compound & symmetry & case & method & remark & result \\
\hline
Hf$_3$P & I$\bar{4}$, no. 82 & point defect Ti$_\text{Hf}$ (14-fold site), dopant: Ti, 4.17% & r²SCAN+SOC & - & near-Fermi-level density of states (DOS, window half-width ≈ 0.4 eV) 0.631 states/eV per atom \\
LaLuB$_4$C$_4$ & P4/m, no. 83 & - & PBEsol & - & near-Fermi-level density of states (DOS, window half-width ≈ 0.4 eV) 0.180 states/eV per atom; energy relative to the composition-weighted average of LuB$_2$C$_2$ and LaB$_2$C$_2$ in their P4/mbm forms 31.08 meV atom⁻¹ \\
Ti$_3$S$_4$Se$_2$ & P3m1, no. 156 & point defect Te$_\text{Se}$ (site 2 of 2), sublattice concentration 1/8 & HSE06+D3(BJ) & - & near-Fermi-level density of states (DOS, window half-width ≈ 0.4 eV) 0.139 states/eV per atom \\
LaZnIn & P63mc & Pb substituting for In, 1 in 8 & r2SCAN & - & near-Fermi-level density of states (DOS, window half-width ≈ 0.4 eV) 0.394 states/eV per atom \\
YCu$_3$Al$_2$ & P6/mmm, no. 191 & - & r²SCAN-L & - & near-Fermi-level density of states (DOS, window half-width ≈ 0.4 eV) 0.454 states/eV per atom \\
BaHf4S8 & R-3m & neutral Hf vacancy (site 1 of 2), 26-atom cell & r²SCAN+SOC & doubtful & near-Fermi-level density of states (DOS, window half-width ≈ 0.4 eV) 0.360 states/eV per atom \\
ZrTa2 & P63/mmc & - & TM & - & near-Fermi-level density of states (DOS, window half-width ≈ 0.4 eV) 1.479 states/eV per atom \\
Fe$_3$PtNi$_4$ & R$\bar{3}$m, no. 166 & point defect V$_\text{Ni}^{0}$ (next to 6 Fe and 6 Ni), supercell of 32 atoms & r2SCAN & - & near-Fermi-level density of states (DOS, window half-width ≈ 0.4 eV) 0.794 states/eV per atom; spin polarization near E$_F$ -66.14 %; maximum local spin moment 3.082 μB \\
Si$_3$C & P$\bar{6}$m2, no. 187 & point defect N$_\text{C}$, sublattice concentration 1/8 & GFN1-xTB (tight binding) & - & near-Fermi-level density of states (DOS, window half-width ≈ 0.4 eV) 0.259 states/eV per atom \\
Pd$_3$MnPtNi$_7$ & Pmm2, no. 25 & - & PBEsol & - & near-Fermi-level density of states (DOS, window half-width ≈ 0.4 eV) 1.333 states/eV per atom; spin polarization near E$_F$ -42.05 %; maximum local spin moment 3.466 μB \\
TiTaSb & I4/mmm, no. 139 & point defect Ta$_\text{Ti}^{0}$, supercell of 30 atoms & HISS & - & near-Fermi-level density of states (DOS, window half-width ≈ 0.4 eV) 0.413 states/eV per atom \\
CaMnAsH & P4/nmm & neutral H vacancy, 32-atom cell & HSE06 & - & near-Fermi-level density of states (DOS, window half-width ≈ 0.4 eV) 0.168 states/eV per atom; spin polarization near E$_F$ -29.70 %; cell spin magnetic moment 38.27 μB; maximum local spin moment 4.430 μB \\
Pd$_2$Ge & P31m, no. 157 & point defect As$_\text{Pd}$ (11-fold site), sublattice concentration 1/18 & PBEsol & - & near-Fermi-level density of states (DOS, window half-width ≈ 0.4 eV) 0.236 states/eV per atom \\
Ru2Ni5Ge2Si2 & P3m1 & - & AM05 & - & near-Fermi-level density of states (DOS, window half-width ≈ 0.4 eV) 0.597 states/eV per atom \\
AgNi$_5$Te$_8$ & I$\bar{4}$m2, no. 119 & - & r2SCAN & - & near-Fermi-level density of states (DOS, window half-width ≈ 0.4 eV) 0.619 states/eV per atom \\
HfPt4In & P21/m & neutral In-on-Hf antisite, 24-atom cell & SOGGA11 & - & near-Fermi-level density of states (DOS, window half-width ≈ 0.4 eV) 0.437 states/eV per atom \\
Ta$_9$Zn$_2$Pd$_{25}$ & C2, no. 5 & distant dopant pair & r2SCAN & - & near-Fermi-level density of states (DOS, window half-width ≈ 0.4 eV) 0.426 states/eV per atom; binding energy E$_b$ of the defect pair (negative for attraction) 0.429 eV \\
Cu$_2$NiZnTe$_4$ & I$\bar{4}$2m, no. 121 & point defect P$_\text{Te}$, sublattice concentration 1/16 & PBEsol & - & near-Fermi-level density of states (DOS, window half-width ≈ 0.4 eV) 0.674 states/eV per atom \\
Hf5NiSb3 & P63/mcm & neutral Ni vacancy, 36-atom cell & MS1 & - & near-Fermi-level density of states (DOS, window half-width ≈ 0.4 eV) 0.628 states/eV per atom \\
La$_4$SbP$_2$Se & P2/m, no. 10 & point defect P$_\text{i}^{0}$, supercell of 32 atoms & HSE06 & - & near-Fermi-level density of states (DOS, window half-width ≈ 0.4 eV) 0.271 states/eV per atom \\
Hf2ZrC3 & P-3m1 & - & PBEsol & - & near-Fermi-level density of states (DOS, window half-width ≈ 0.4 eV) 0.153 states/eV per atom \\
Y$_2$Mo$_2$O$_7$ & Fd$\bar{3}$m, no. 227 & point defect H$_\text{O}$ (next to 4 Y), sublattice concentration 1/28 & PBEsol & - & near-Fermi-level density of states (DOS, window half-width ≈ 0.4 eV) 0.329 states/eV per atom; spin polarization near E$_F$ 70.04 %; cell spin magnetic moment 16.91 μB; maximum local spin moment 1.312 μB \\
full-Heusler Co$_2$FeAl & - & point defect Cu$_\text{Fe}$, sublattice concentration 1/8 & HSE06 & - & near-Fermi-level density of states (DOS, window half-width ≈ 0.4 eV) 0.280 states/eV per atom; spin polarization near E$_F$ -6.09 %; cell spin magnetic moment 39.01 μB; maximum local spin moment 3.192 μB \\
ZrV$_2$N$_4$ & Cmcm, no. 63 & - & r²SCAN+D3(BJ) & - & near-Fermi-level density of states (DOS, window half-width ≈ 0.4 eV) 0.524 states/eV per atom \\